Relaxed structures from a DFT study of O on As's site at the As core of the 90° Shockley partial in BAs (F-43m)

They can include metastable forms and reference structures, such as a clean host or a free molecule. Learned potentials proposed many of the starting structures, and made any amorphous part.

The defect in the dipole's cell (As287B288O, charge +1), relaxed in r2SCAN:
576
Lattice="16.5858 -16.6472 0.0114 18.557 16.6472 -0.0169 0 0 13.5337" pbc="T T T"
As 17.334 -14.202 0.032
B 19.248 -13.491 0.029
As 13.286 -11.444 0.02
As 19.154 -11.416 0.02
B 15.238 -10.739 0.022
B 21.072 -10.693 0.012
As 9.278 -8.692 0.016
As 15.199 -8.655 0.016
As 21.042 -8.635 0.009
B 17.156 -7.965 0.015
As 17.172 -5.888 0.015
B 7.259 -5.177 0.012
B 13.256 -5.178 0.011
B 19.13 -5.201 0.012
As 30.648 -3.219 -0.003
As 7.192 -3.081 0.006
As 13.334 -3.087 0.012
As 19.201 -3.133 0.015
B 21.155 -2.453 0.007
B 3.223 -2.433 0.03
B 15.344 -2.416 0.014
As 32.374 -0.375 -0.005
As 15.563 -0.338 0.028
B 17.543 0.349 0.012
B 1.008 0.355 0.048
As 17.788 2.422 0.012
As 30.004 2.371 0.019
As 6.492 2.492 0.01
As 12.064 2.558 0.024
B 19.778 3.11 0.008
B 31.944 3.125 0.015
B 14 3.179 0.01
As 25.845 5.103 -0.001
As 14.078 5.232 0.007
As 19.891 5.186 0.008
B 27.837 5.827 0
B 16.022 5.902 0.006
B 21.876 5.859 0.007
As 21.91 7.948 0.008
As 16.055 7.965 0.006
B 12.192 8.647 0.006
B 23.878 8.643 0.009
B 17.999 8.655 0.005
As 12.183 10.688 0.015
As 17.981 10.729 0.004
As 23.862 10.743 0.005
B 14.109 11.377 -0.005
B 19.921 11.425 0.006
As 19.844 13.505 0.008
B 15.952 14.178 -0.001
B 26.915 -2.566 0.073
As 3 -0.338 0.075
B 6.744 0.395 0.083
As 27.2 -0.58 0.327
B 11.602 0.573 0.298
B 9.948 0.567 0.996
As 9.324 2.546 1.53
As 10.302 -3.008 1.594
As 29.478 -0.545 1.553
As 24.21 -0.427 1.584
B 7.364 5.979 1.643
As 14.41 -14.215 1.718
B 16.338 -13.502 1.72
As 16.235 -11.426 1.712
As 22.039 -11.389 1.695
B 12.253 -10.788 1.709
B 18.172 -10.729 1.71
As 12.233 -8.675 1.701
As 18.134 -8.655 1.705
As 23.929 -8.633 1.675
B 8.289 -7.976 1.708
B 14.206 -7.971 1.709
B 20.075 -7.957 1.702
B 25.867 -7.971 1.679
As 14.224 -5.874 1.709
As 20.09 -5.892 1.701
As 25.861 -5.93 1.68
As 8.29 -5.847 1.698
B 27.804 -5.309 1.734
B 16.204 -5.195 1.708
B 22.038 -5.21 1.695
B 10.277 -5.13 1.653
As 4.247 -3.108 1.723
As 16.284 -3.112 1.714
As 22.102 -3.146 1.693
B 29.7 -2.572 1.691
B 24.059 -2.489 1.711
B 6.204 -2.368 1.733
B 12.379 -2.354 1.687
B 18.268 -2.429 1.707
As 18.466 -0.354 1.7
B 20.462 0.334 1.677
B 33.243 0.345 1.7
B 14.688 0.364 1.732
As 26.73 2.295 1.744
As 14.898 2.443 1.705
As 20.738 2.395 1.689
As 3.643 2.457 1.714
B 22.786 3.007 1.664
B 28.872 2.971 1.7
B 16.86 3.123 1.705
B 5.522 3.2 1.692
B 11.177 3.31 1.684
As 22.867 5.122 1.677
As 28.825 5.109 1.694
As 16.967 5.198 1.7
As 11.201 5.318 1.69
B 24.861 5.809 1.702
B 13.142 5.938 1.695
B 18.93 5.884 1.699
As 24.878 7.937 1.697
As 13.158 7.978 1.698
As 18.969 7.962 1.698
B 20.93 8.65 1.698
B 15.093 8.657 1.697
As 15.074 10.714 1.697
As 20.915 10.738 1.699
B 16.999 11.416 1.696
B 22.869 11.448 1.699
As 16.923 13.487 1.693
B 18.838 14.195 1.698
As 18.627 16.29 1.707
As 27.795 -3.285 1.765
As 12.725 -0.278 1.772
B 3.971 0.375 1.778
As 6.035 -0.267 1.872
B 26.169 0.265 1.851
As 9.845 -0.234 3.03
B 9.4 -2.301 3.295
B 23.299 0.29 3.315
B 30.248 0.305 3.334
B 8.352 3.283 3.251
As 8.327 5.308 3.315
As 17.331 -14.204 3.413
B 19.245 -13.491 3.413
As 13.278 -11.451 3.4
As 19.149 -11.422 3.402
B 15.233 -10.745 3.401
B 21.071 -10.717 3.394
As 9.277 -8.692 3.398
As 15.199 -8.66 3.398
As 21.034 -8.658 3.391
B 11.246 -7.96 3.389
B 17.156 -7.969 3.397
B 22.966 -7.973 3.376
As 17.175 -5.89 3.396
As 22.967 -5.933 3.384
As 11.254 -5.838 3.372
B 24.908 -5.307 3.383
B 13.246 -5.162 3.401
B 19.135 -5.202 3.393
B 7.309 -5.119 3.4
As 24.921 -3.292 3.388
As 30.635 -3.2 3.406
As 13.304 -3.062 3.411
As 19.216 -3.129 3.392
As 7.298 -2.979 3.396
B 3.204 -2.437 3.407
B 15.331 -2.409 3.41
B 21.179 -2.446 3.387
As 21.347 -0.373 3.373
As 32.282 -0.382 3.356
As 2.974 -0.342 3.423
As 15.549 -0.332 3.446
B 17.555 0.349 3.417
B 0.996 0.354 3.406
B 11.786 0.399 3.447
As 23.715 2.339 3.402
As 17.798 2.422 3.396
As 29.965 2.377 3.38
As 12.026 2.49 3.375
As 6.469 2.559 3.398
B 13.976 3.143 3.393
B 19.792 3.106 3.388
B 31.925 3.114 3.383
As 25.841 5.113 3.421
As 14.065 5.212 3.388
As 19.898 5.184 3.387
B 21.888 5.845 3.38
B 27.837 5.828 3.393
B 16.015 5.889 3.391
B 10.247 5.983 3.37
As 21.922 7.948 3.382
As 10.244 8.014 3.377
As 16.049 7.957 3.389
B 12.194 8.643 3.391
B 17.995 8.649 3.39
B 23.894 8.658 3.387
As 12.184 10.677 3.405
As 17.975 10.725 3.388
As 23.889 10.774 3.385
B 14.101 11.389 3.392
B 19.915 11.418 3.389
As 19.832 13.499 3.388
B 15.939 14.18 3.381
B 26.822 -2.596 3.467
B 25.812 2.994 3.451
As 26.503 -0.592 3.708
B 6.924 0.563 3.695
B 8.568 0.558 4.404
As 24.238 -0.565 4.936
As 9.19 2.529 4.93
As 10.29 -3.007 5.043
B 7.369 5.963 5.032
As 14.388 -14.22 5.098
B 16.325 -13.51 5.101
As 16.228 -11.433 5.096
As 22.035 -11.384 5.094
B 12.276 -10.756 5.091
B 18.166 -10.736 5.094
As 12.248 -8.658 5.082
As 18.128 -8.661 5.09
As 23.931 -8.643 5.065
B 8.288 -7.978 5.092
B 14.215 -7.962 5.089
B 20.069 -7.969 5.084
B 25.869 -7.977 5.083
As 8.29 -5.853 5.088
As 14.233 -5.872 5.086
As 20.082 -5.906 5.085
As 25.866 -5.948 5.09
B 27.805 -5.303 5.104
B 16.213 -5.194 5.088
B 22.024 -5.236 5.077
B 10.271 -5.131 5.069
As 27.788 -3.272 5.128
As 22.078 -3.185 5.078
As 4.227 -3.127 5.089
As 16.301 -3.114 5.09
B 24.019 -2.575 5.067
B 29.653 -2.501 5.085
B 6.164 -2.372 5.086
B 18.288 -2.426 5.088
B 12.333 -2.348 5.123
As 18.494 -0.351 5.097
As 29.466 -0.409 5.068
B 20.474 0.341 5.081
B 33.209 0.341 5.07
B 3.85 0.371 5.128
As 26.975 2.338 5.133
As 14.887 2.442 5.094
As 20.733 2.408 5.086
As 3.637 2.462 5.094
B 16.862 3.117 5.087
B 22.752 3.072 5.085
B 28.948 3.077 5.094
B 5.525 3.217 5.094
B 11.126 3.188 5.06
As 16.968 5.195 5.084
As 22.854 5.156 5.084
As 28.874 5.165 5.083
As 11.172 5.253 5.063
B 24.847 5.843 5.093
B 13.122 5.903 5.077
B 18.935 5.876 5.083
As 13.146 7.953 5.08
As 18.97 7.955 5.081
As 24.873 7.952 5.083
B 15.085 8.642 5.079
B 20.933 8.633 5.081
As 15.07 10.703 5.079
As 20.913 10.725 5.078
B 16.994 11.416 5.078
B 22.863 11.433 5.077
As 16.92 13.493 5.077
B 18.839 14.196 5.079
As 18.625 16.291 5.075
As 5.8 -0.286 5.176
As 12.496 -0.256 5.246
B 27.499 0.296 5.227
B 14.577 0.371 5.152
As 8.674 -0.264 6.408
B 9.138 -2.331 6.668
As 21.427 -0.379 6.746
B 8.347 3.263 6.663
As 8.318 5.293 6.72
As 17.329 -14.204 6.796
B 19.244 -13.495 6.795
As 13.281 -11.447 6.787
As 19.15 -11.421 6.787
B 15.234 -10.741 6.789
B 21.069 -10.7 6.78
As 9.28 -8.689 6.785
As 15.199 -8.655 6.783
As 21.036 -8.645 6.778
B 11.252 -7.969 6.771
B 17.157 -7.965 6.783
B 22.971 -7.957 6.761
As 11.268 -5.858 6.753
As 17.176 -5.886 6.782
As 22.979 -5.911 6.771
B 24.919 -5.255 6.781
B 7.259 -5.178 6.779
B 13.258 -5.177 6.778
B 19.139 -5.2 6.779
As 24.954 -3.214 6.783
As 30.631 -3.203 6.77
As 7.192 -3.081 6.773
As 13.338 -3.085 6.779
As 19.223 -3.125 6.781
B 26.886 -2.592 6.828
B 3.221 -2.433 6.794
B 15.351 -2.415 6.78
B 21.195 -2.447 6.775
As 32.324 -0.374 6.777
As 2.993 -0.339 6.836
As 15.579 -0.338 6.797
B 17.571 0.347 6.785
B 23.447 0.294 6.777
B 30.36 0.291 6.771
B 0.995 0.353 6.806
B 6.744 0.394 6.849
As 23.751 2.347 6.758
As 17.8 2.421 6.783
As 29.985 2.364 6.788
As 6.491 2.491 6.777
As 12.063 2.56 6.79
B 25.822 3.006 6.783
B 19.792 3.104 6.783
B 31.93 3.12 6.782
B 14 3.18 6.776
As 25.847 5.12 6.773
As 14.078 5.233 6.774
As 19.897 5.18 6.78
B 21.885 5.839 6.788
B 27.839 5.833 6.773
B 16.023 5.903 6.772
B 10.245 5.963 6.756
As 21.915 7.937 6.781
As 10.243 8.001 6.764
As 16.054 7.967 6.772
B 12.192 8.638 6.771
B 23.879 8.64 6.778
B 17.999 8.655 6.77
As 12.181 10.673 6.779
As 17.979 10.73 6.77
As 23.862 10.741 6.772
B 14.1 11.386 6.764
B 19.92 11.423 6.77
As 19.841 13.505 6.772
B 15.939 14.182 6.767
As 27.116 -0.582 7.013
B 11.602 0.574 7.063
B 9.947 0.567 7.762
As 9.323 2.546 8.297
As 23.928 -8.632 8.45
B 10.277 -5.13 8.42
As 10.302 -3.008 8.36
As 29.441 -0.531 8.446
B 7.363 5.98 8.414
As 14.41 -14.215 8.483
B 16.338 -13.501 8.485
As 16.236 -11.426 8.479
As 22.039 -11.389 8.464
B 12.254 -10.788 8.478
B 18.172 -10.728 8.477
As 12.234 -8.675 8.469
As 18.135 -8.653 8.473
B 8.29 -7.975 8.478
B 14.207 -7.971 8.476
B 20.077 -7.955 8.47
B 25.862 -7.966 8.474
As 14.226 -5.873 8.476
As 20.094 -5.889 8.471
As 25.857 -5.922 8.487
As 8.29 -5.847 8.466
B 27.806 -5.328 8.49
B 16.207 -5.194 8.475
B 22.043 -5.204 8.466
As 27.805 -3.317 8.509
As 4.246 -3.107 8.488
As 16.29 -3.11 8.478
As 22.116 -3.139 8.473
B 29.692 -2.561 8.474
B 24.074 -2.478 8.471
B 6.204 -2.368 8.498
B 12.379 -2.353 8.452
B 18.278 -2.428 8.473
As 18.496 -0.356 8.48
As 12.725 -0.278 8.535
B 20.517 0.332 8.47
B 33.244 0.345 8.464
B 3.969 0.375 8.54
B 14.688 0.365 8.495
As 26.736 2.3 8.506
As 14.899 2.444 8.47
As 20.754 2.394 8.474
As 3.642 2.457 8.48
B 22.8 2.998 8.5
B 28.872 2.965 8.475
B 16.861 3.123 8.47
B 5.522 3.2 8.459
B 11.177 3.31 8.452
As 22.873 5.119 8.489
As 28.828 5.106 8.466
As 16.967 5.198 8.466
As 11.201 5.318 8.46
B 24.864 5.812 8.483
B 13.142 5.938 8.463
B 18.931 5.883 8.466
As 24.879 7.938 8.47
As 13.158 7.978 8.466
As 18.969 7.962 8.464
B 20.93 8.65 8.465
B 15.092 8.658 8.462
As 15.072 10.717 8.461
As 20.914 10.738 8.464
B 16.998 11.418 8.461
B 22.869 11.448 8.465
As 16.921 13.489 8.458
B 18.837 14.196 8.461
As 18.625 16.292 8.467
As 24.258 -0.424 8.564
As 6.034 -0.267 8.636
B 26.19 0.276 8.575
As 9.845 -0.234 9.795
B 8.351 3.283 10.019
B 22.975 -7.949 10.147
As 11.254 -5.838 10.138
B 9.4 -2.301 10.06
As 32.335 -0.373 10.15
B 30.355 0.3 10.121
As 29.989 2.368 10.15
As 12.025 2.488 10.14
As 8.328 5.309 10.083
B 10.249 5.983 10.143
As 17.335 -14.201 10.178
B 19.248 -13.487 10.179
As 13.285 -11.449 10.168
As 19.153 -11.416 10.169
B 15.237 -10.742 10.169
B 21.075 -10.707 10.162
As 9.279 -8.693 10.167
As 15.201 -8.658 10.166
As 21.042 -8.644 10.16
B 11.246 -7.96 10.156
B 17.157 -7.966 10.164
As 17.176 -5.889 10.164
As 22.982 -5.897 10.16
B 13.246 -5.162 10.167
B 19.135 -5.199 10.161
B 24.904 -5.2 10.191
B 7.309 -5.118 10.167
As 30.645 -3.202 10.171
As 13.303 -3.063 10.175
As 19.211 -3.131 10.161
As 24.939 -3.118 10.202
As 7.298 -2.978 10.162
B 26.888 -2.575 10.197
B 3.205 -2.436 10.172
B 15.33 -2.409 10.173
B 21.165 -2.45 10.161
As 27.105 -0.576 10.167
As 21.374 -0.392 10.195
As 2.977 -0.34 10.187
As 15.544 -0.332 10.208
B 17.548 0.349 10.179
B 1.004 0.356 10.167
B 11.785 0.398 10.212
As 17.794 2.423 10.162
As 6.469 2.56 10.165
B 25.832 2.979 10.235
B 13.975 3.143 10.158
B 19.787 3.107 10.157
B 31.936 3.119 10.15
As 25.847 5.105 10.194
As 14.064 5.213 10.154
As 19.896 5.187 10.156
B 27.84 5.825 10.163
B 16.014 5.89 10.155
B 21.884 5.861 10.158
As 10.247 8.013 10.153
As 16.049 7.958 10.153
As 21.919 7.957 10.154
B 12.196 8.647 10.161
B 17.994 8.65 10.155
B 23.893 8.661 10.156
As 12.188 10.682 10.171
As 17.976 10.726 10.152
As 23.889 10.776 10.152
B 14.107 11.388 10.16
B 19.915 11.421 10.154
As 19.833 13.501 10.152
B 15.95 14.183 10.151
As 23.758 2.266 10.263
B 23.389 0.131 10.44
B 6.923 0.564 10.462
B 8.568 0.557 11.17
As 9.19 2.527 11.697
As 12.249 -8.659 11.848
As 23.936 -8.632 11.832
B 25.87 -7.955 11.848
B 22.045 -5.196 11.847
B 10.271 -5.131 11.835
As 10.289 -3.007 11.809
O 23.855 -0.605 11.846
As 29.536 -0.404 11.839
B 20.428 0.335 11.849
B 33.268 0.345 11.841
B 11.127 3.184 11.827
As 11.175 5.247 11.829
As 16.964 5.196 11.849
As 28.881 5.16 11.849
B 13.122 5.905 11.846
B 18.929 5.88 11.847
B 7.372 5.97 11.798
As 13.148 7.957 11.849
As 18.968 7.959 11.846
B 15.088 8.64 11.845
B 20.928 8.644 11.847
As 15.076 10.697 11.843
As 20.91 10.732 11.844
B 17 11.414 11.845
B 22.862 11.436 11.844
As 16.93 13.489 11.842
B 18.847 14.197 11.847
As 18.657 16.295 11.849
As 14.404 -14.218 11.865
B 16.336 -13.504 11.869
As 16.235 -11.427 11.863
As 22.038 -11.379 11.861
B 12.28 -10.756 11.858
B 18.173 -10.727 11.861
As 18.135 -8.652 11.857
B 8.288 -7.978 11.858
B 14.215 -7.962 11.855
B 20.078 -7.952 11.852
As 8.289 -5.852 11.854
As 14.231 -5.872 11.853
As 20.093 -5.883 11.853
As 25.87 -5.914 11.854
B 27.813 -5.283 11.873
B 16.209 -5.195 11.855
As 27.808 -3.251 11.888
As 4.227 -3.124 11.856
As 16.292 -3.116 11.856
As 22.092 -3.128 11.853
B 29.682 -2.501 11.855
B 6.164 -2.371 11.852
B 18.274 -2.429 11.853
B 12.331 -2.349 11.889
B 23.969 -2.212 11.853
As 18.465 -0.352 11.86
As 5.801 -0.286 11.943
B 3.85 0.373 11.895
B 14.569 0.371 11.914
As 27.004 2.319 11.891
As 14.883 2.442 11.859
As 20.722 2.406 11.852
As 3.638 2.465 11.861
B 16.855 3.119 11.851
B 22.747 3.084 11.852
B 28.966 3.07 11.858
B 5.526 3.22 11.861
As 22.851 5.163 11.852
B 24.847 5.84 11.859
As 24.873 7.951 11.851
As 12.492 -0.256 12.01
B 27.496 0.277 11.978
As 8.674 -0.264 13.175
B 23.397 0.12 13.233
B 9.138 -2.331 13.436
As 23.755 2.265 13.445
B 8.348 3.263 13.429
B 11.25 -7.971 13.537
B 22.979 -7.942 13.524
As 11.266 -5.859 13.52
As 22.988 -5.888 13.532
B 24.916 -5.186 13.514
As 24.947 -3.093 13.52
As 21.365 -0.395 13.503
B 30.431 0.305 13.512
B 25.83 2.974 13.525
As 8.32 5.293 13.484
B 10.248 5.961 13.516
As 10.247 7.998 13.519
